formula, system, functional, remark, result
Ta(110) with 0.8 Cl per nm² on its terrace, "etch step *TaO + *Cl → TaOCl(g) (the Ta is an adatom, and takes Cl from the terrace), 1.23 nm² cell", RPBE//r2SCAN+rVV10, not checked against measurements; its electronic state is in doubt; the open-shell product is less sure, overall reaction energy to the desorbed products 4.47 eV; desorption energy (E_des) of the gas-phase product 4.50 eV
reaction Al(N(CH3)2)(acac)* → Al(N(CH3)2)* + acac* on Al/Cu-terminated θ-CuAl2(101), acac: acetylacetonate, rev-vdW-DF2, this method puts whole depositions too far uphill, reaction energy with each species adsorbed separately 0.69 eV
slab of Ge(111) whose top-layer atoms are each capped with one H, "etch step (*Ge)SiH(OH)2 → *GeH + Si(OH)2(g) (Si(OH)2 leaving), 1.25 nm² surface cell", HSE06-D3(BJ)//r2SCAN+rVV10, not checked against measurements, "E(adsorbed products) − E(reactants), before desorption 1.67 eV"
CuCl (110) surface, "ligand transfer Cl* + Ga(CH3)3 → CH3* + GaCl(CH3)2, which hands CH3 to a top Cu atom (originally bonded to 3 Cl), 1.60 nm² surface cell", rev-vdW-DF2//r2SCAN+rVV10, "not checked against measurements; other bonds change too; the product has a lower form; the whole slab distorted, so it may not be the real surface", "E_rxn, isolated reactants to isolated products 0.74 eV; desorption energy (E_des) of the gas-phase product 1.11 eV"
a-LaAlO3, "reaction Al-O + NH3 → Al-NH2 + H-O of one molecule with one Al-O bond, single typical site, bond length 1.76 Å, target Al coordination: 4 O, leaving O coordination: 2 Al and 1 La, angles to the bond at O: 120°, 134°", PBE0-D3(BJ) on r2SCAN+rVV10 geometries, the same calculation in r2SCAN+rVV10 missed its lab check on reaction energies; a learned potential made the glass; other bonds change too; the search is unsure in glasses with a metal; the attacked bond doesn't fully break, E(product) − E(empty glass) − E(free molecule) 1.10 eV
reaction Ir(EtCp)(chd)* + O* → Ir(chd)* + cyclo[C(CH2CH3)(O)CHCHCHCH]* on Ir(211), "chd: 1,3-cyclohexadiene", rev-vdW-DF2, "this method puts whole depositions too far uphill; an adsorbate's ring lies on the surface, and has nearly left its metal", reaction energy with each species adsorbed separately -0.46 eV
MgF2 (110) surface, "ligand transfer F* + AlCl(CH3)2 → CH3* + AlFCl(CH3), which hands CH3 to a top Mg atom (originally bonded to 5 F; already with 1 CH3 in place of as many F), 1.58 nm² surface cell", HSE06-D3(BJ)//r2SCAN+rVV10, not checked against measurements; the ligand ends on another atom, "E_rxn, isolated reactants to isolated products 1.00 eV"
hydroxylated rutile SnO2(110) with 4.7 terminal and 4.7 bridging OH groups per nm², "reaction O-ZnCl* + H2O → O-Zn(OH)* + HCl (co-reactant's ligand exchange; following O-H* + ZnCl2 → O-ZnCl* + HCl; the grafted Zn is bonded to one O and one OH of the surface), 1.29 nm² surface cell", ωB97M-V//r2SCAN+rVV10, not checked against measurements; other bonds change too; sensitive to the slab's thickness, energy of reaction between isolated reactants and isolated products 0.85 eV
reaction Zr(N(CH3)2)3(Cp)* + H* → Zr(N(CH3)2)3* + CpH* on Si-terminated ZrSi2(021) (axes c < a < b), -, RPBE//rev-vdW-DF2, this method puts whole depositions too far uphill, reaction energy with each species adsorbed separately 0.08 eV
the reaction NH3* → NH2* + H* on Rh(211) precovered with 1.7 hfac per nm², "1.78 nm² cell, hfac: hexafluoroacetylacetonate", r2SCAN+rVV10//rev-vdW-DF2, not checked against measurements; the layer has a lower arrangement that the search missed; the search may have missed a lower arrangement of the layer; the slab's lower magnetic state isn't used, reaction energy with each species adsorbed separately 0.00 eV
reaction Mo(cyclo[CCHCHCHCH])(Cp)* → Mo(Cp)* + cyclo[CCHCHCHCH]* on Mo(111), -, r2SCAN+rVV10//rev-vdW-DF2, "this method puts whole depositions too far uphill; an adsorbate's ring lies on the surface, and has nearly left its metal", reaction energy with each species adsorbed separately -0.34 eV
"2×1 dimer-reconstructed diamond(100) surface, one H per dimer atom", "etch step F2(g) → 2 F (near the surface, with no covalent bond to it), with none of the surface's bonds parted, where those two aren't free atoms, but lie 1.9 Å apart as the molecule's anion (the first reaction of F2 near the C-C dimer bond of (*C)2(*CH)CH), 1.01 nm² surface cell", r2SCAN+rVV10, "not checked against measurements; the gas has taken charge in one state, which semilocal DFT tends to put too low", E(product) − E(separated reactants) -0.42 eV